Calculated properties

Th3Te3H3IBr2 (Cm, #8), with the lattice vectors of Th3Se3H3IBr2 by rVV10 → minimum optical phonon frequency ω_min at the Γ point (imaginary modes negative) 54.14 cm⁻¹
RbFeSe2 (rubidium iron selenide) (I-4m2, #119) by SevenNet-0 (machine-learned potential) (remark: not the ground state) → minimum optical phonon frequency ω_min at the Γ point (imaginary modes negative) 60.85 cm⁻¹
monoclinic As2Te3, (001) biaxial strain, ε = -1% by HSE06+D3 → minimum optical phonon frequency ω_min at the Γ point (imaginary modes negative) 37.78 cm⁻¹
LaSc3O6 (lanthanum scandium oxide) (R-3, #148) by PET-OMat-S (machine-learned potential) → minimum optical phonon frequency ω_min at the Γ point (imaginary modes negative) 73.59 cm⁻¹, Tr(κ_L)/3 at 300 K 3.588 W/(m K), κ_L (⊥ c, 300 K) 3.944 W/(m K), c-axis lattice thermal conductivity at 300 K 2.875 W/(m K), mean κ_lat of the monoisotopic crystal at T = 300 K 3.588 W/(m K)
Ba2SCl2 (P-3m1, #164) by r²SCAN+D3(BJ) → minimum optical phonon frequency ω_min at the Γ point (imaginary modes negative) 65.15 cm⁻¹
Ta4NbMoC3 (P3m1) by PBEsol → minimum optical phonon frequency ω_min at the Γ point (imaginary modes negative) 62.37 cm⁻¹, 300 K lattice-scattering resistivity in the basal plane 19.48 μΩ cm, ρ_c (phonon-limited, 300 K) 15.26 μΩ cm, dimensionless electron–phonon coupling λ_el-ph 0.227, conduction-electron mean free path at 300 K 13.04 nm
intermetallic Nb2Ru (I4/mcm, #140), with the lattice vectors of Nb2Fe by MACE-MPA-0 (machine-learned potential) → minimum optical phonon frequency ω_min at the Γ point (imaginary modes negative) 91.57 cm⁻¹
fluorite-type LuH2 (Fm-3m) by PET-OMat-S (machine-learned potential) → minimum optical phonon frequency ω_min at the Γ point (imaginary modes negative) 975.3 cm⁻¹
Zn2Mg2SSe3 (P3m1, #156), uniaxial strain ε = -2% along [11-20] by PBEsol → minimum optical phonon frequency ω_min at the Γ point (imaginary modes negative) 35.01 cm⁻¹, average electronic part of the relative permittivity 5.775, directionally averaged long-wavelength refractive index 2.403
Na2SiGeH6 (Pm, #6) by PBEsol → minimum optical phonon frequency ω_min at the Γ point (imaginary modes negative) 65.01 cm⁻¹, average electronic part of the relative permittivity 4.868, directionally averaged long-wavelength refractive index 2.206
GeSi6C (R3m, #160), uniaxial strain ε = +1.6% along [1-100] by PBEsol → minimum optical phonon frequency ω_min at the Γ point (imaginary modes negative) 82.52 cm⁻¹
intermetallic YRhNi (Imma, #74) by PET-OMat-S (machine-learned potential) → minimum optical phonon frequency ω_min at the Γ point (imaginary modes negative) 88.64 cm⁻¹